Q: What does optB88-vdW//rev-vdW-DF2 give for the reaction Mo(N(CH3)2)3* → Mo(N(CH3)2)2* + N(CH3)2* on Mo(111) (remark: the same calculation in rev-vdW-DF2 missed its lab check)?
A: The activation barrier relative to the adsorbed reactant is 0.07 eV.

Q: What does rev-vdW-DF2 give for the reaction Nb(CH3)2Cl2* → Nb(CH3)2Cl* + Cl* on Si-terminated NbSi2(10-12) (remark: this method missed its lab check; the surface itself rearranges; the barrier may be far too high, as the path may not begin at the reactant's lowest pose)?
A: The activation barrier relative to the adsorbed reactant is 0.74 eV.

Task: estimate the rev-vdW-DF2 result for the reaction RuO(OH)* → RuO2* + H* on Ru(0001) (remark: this method missed its lab check).
Answer: activation barrier relative to the adsorbed reactant 0.99 eV

Task: estimate the rev-vdW-DF2 result for the reaction CCHCHCO* → CCHCHC* + O* on Rh(111) precovered with 6.0 O per nm² (1.01 nm² cell) (remark: this method missed its lab check on clean surfaces' barriers; the layer rearranges into a higher form than its reference, and a lower one may exist).
Answer: activation barrier relative to the adsorbed reactant 2.09 eV, reverse reaction barrier with respect to separately adsorbed products 1.60 eV and transition-state destabilisation relative to the clean surface, both energies referenced to the gas (positive = less stable) 1.30 eV

Q: What does rev-vdW-DF2 give for aluminum–ligand bond scission Al(N(CH3)2)(CH3)2* → Al(CH3)2* + N(CH3)2* on Al/Sc-terminated Al3Sc(111) (remark: this method missed its lab check)?
A: The activation barrier relative to the adsorbed reactant is 0.61 eV and the transition-state energy referenced to the vapor-phase reactant is -1.04 eV.

Task: estimate the r2SCAN+rVV10//rev-vdW-DF2 result for the loss of one H atom from adsorbed RhH(PF3)4 to the Al/Rh-terminated RhAl(110) surface, leaving Rh(PF3)4* and H* (remark: the same calculation in rev-vdW-DF2 missed its lab check; further bonds break past the saddle).
Answer: activation barrier relative to the adsorbed reactant 0.07 eV and transition-state energy referenced to the vapor-phase reactant -0.65 eV

Task: estimate the optB88-vdW//rev-vdW-DF2 result for the reaction Ti(NH)F* → Ti(NH)* + F* on N/Ti-terminated TiN(100) (remark: the same calculation in rev-vdW-DF2 missed its lab check).
Answer: activation barrier relative to the adsorbed reactant 2.07 eV

Task: estimate the rev-vdW-DF2 result for the reaction AlH3* → AlH2* + H* on Al-terminated Al3Ti(110) (remark: this method missed its lab check).
Answer: activation barrier relative to the adsorbed reactant 0.29 eV and transition-state energy referenced to the vapor-phase reactant -1.65 eV

Task: estimate the rev-vdW-DF2 result for the elementary step CH3NCH2* + * → CH2NCH2* + H* on Ir(111) (remark: this method missed its lab check).
Answer: activation barrier relative to the adsorbed reactant 0.87 eV and transition-state energy referenced to the vapor-phase reactant -1.11 eV

Task: estimate the r2SCAN+rVV10//rev-vdW-DF2 result for cyclo[CCHCHCHCH]* to cyclo[CCCHCHCH]* + H* over Ni-terminated δ-Ni2Si(100) (axes b < a < c) (remark: the same calculation in rev-vdW-DF2 missed its lab check).
Answer: activation barrier relative to the adsorbed reactant 0.83 eV

Task: estimate the optB88-vdW//rev-vdW-DF2 result for the splitting of surface-bound Ta(CH3OH)(NH2) into surface-bound Ta(NH2) and CH3OH on the nitrogen-terminated (10-11) face of the epsilon phase of TaN (remark: the same calculation in rev-vdW-DF2 missed its lab check).
Answer: activation barrier relative to the adsorbed reactant 0.70 eV

Q: What does RPBE//rev-vdW-DF2 give for the reaction H2O* → OH* + H* on Si-terminated C49-TiSi2(021) (axes a < c < b) (remark: the surface itself rearranges)?
A: The activation barrier relative to the adsorbed reactant is 0.40 eV and the transition-state energy referenced to the vapor-phase reactant is 0.40 eV.